First-principles data

(2×2)-O/Ru(0001) (0.25 ML, hcp hollow), F atom (bonded to Ru of the surface) of reacted NF3 (split into FN (on Ru) and 2 × F (on Ru)), adsorbed at a surface density of 0.99 × 10¹⁴ per cm² by RPBE ΔSCF on r2SCAN+rVV10 geometries (remark: its lab check passed, but had no case like this; other products may be lower) => core-level F 1s binding energy (from the Fermi level, calibrated to one measured line) 682.05 eV
the aqueous cleavage of the Si-N bond of Si(NH2)3-NHSiH3 (a cluster model of silicon nitride) by water (helped by H2PO4⁻), 3 further explicit waters, etchant at 1 mol/L, associative path by LC-ωPBE-D3(BJ)/SMD//B3LYP-D4 (remark: this method missed its lab check) => Gibbs energy of the third intermediate relative to the separated reactants (adduct, 25 °C) -26.0 kJ/mol, Gibbs energy of the fourth transition state relative to the separated reactants (Si-N breaks, 25 °C) -6.2 kJ/mol, Gibbs energy of the product complex relative to the separated reactants (25 °C) -23.3 kJ/mol
aqueous acid attack by H3O⁺ on cluster-modeled Y2O3 (Y(OH)F(H2O)-OY(OH)2(H2O)) with hydrolytic Y-O bond rupture, 1 M etchant, +3 explicit H2O, hydrolytic cleavage by ωB97M-V/C-PCM//B3LYP-D4 (remark: this method missed its lab check; the metal has fewer neighbors than in many solids, so may react far more easily than its film; the metal may hold too few waters; ωB97M-V's barriers on metals are below measured ones; forms with a further bridge, which can be much lower, were left out) => Gibbs energy barrier at 25 °C (largest rise from the reactants or any minimum reached first) 53.8 kJ/mol, log10 of the Eyring rate per bond in s⁻¹ (25 °C, 1 mol/L of etchant) 3.4
reaction Ir(O2CH)2(g) + e⁻ → Ir(O2CH)⁺(g) + O2CH⁻(g) + e⁻ by PBE0-D3(BJ)//ωB97X-D3(BJ) (remark: not checked against measurements) => thermochemical threshold energy at 0 K 9.63 eV